Simulation summary

Within DD-PBE0 on HSE06 geometries, F on O's site next to Sc on Hf's site in HfZrO4 [Pc] (polar orthorhombic phase, Hf and Zr in alternate (001) planes, charge -1, spin 1/2, on the O site with 2 Hf and 1 Zr at a mean 2.11 Å, about C1 symmetry, nucleus: Zr with 7 O at 2.06 to 2.26 Å, 3.52 Å from the atom with the most spin) (remark: hardly checked against measurements for such a metal; much of the isotropic part may be the PAW potential's error; the isotropic part is numerically unsure by about 3 MHz; the orbital term is left out, and may be large; the isotropic part lacks core polarization) is found to have an isotropic hyperfine parameter a for zirconium-91 of -13.3 MHz.
Within PBEsol on HSE06 geometries, the (Nb_{Zr}–V_{O}) defect complex in m-ZrO₂ (charge 0, spin 1/2, on the O site with 4 Zr at a mean 2.21 Å, about C1 symmetry, nucleus: Zr with 7 O at 2.05 to 2.27 Å, 3.57 Å from the atom with the most spin) (remark: hardly checked against measurements for such a metal; the isotropic part is numerically unsure by about 3 MHz; the isotropic part lacks core polarization) is found to have an isotropic hyperfine parameter a for zirconium-91 of -4.64 MHz.
The (Y_{Hf}–Zr_{Hf}) defect complex in polar orthorhombic HfO₂ [Pca2₁, #29] (charge 0, spin 1/2, about C1 symmetry, nucleus: Zr with 7 O at 2.04 to 2.25 Å, part of the defect, 4.38 Å from the atom with the most spin) was studied in hybrid DFT (HSE06) (remark: the isotropic part is numerically unsure by about 3 MHz; the electron may be partly the host's own; the isotropic part lacks core polarization), where its isotropic hyperfine parameter a for zirconium-91 equals -0.22 MHz.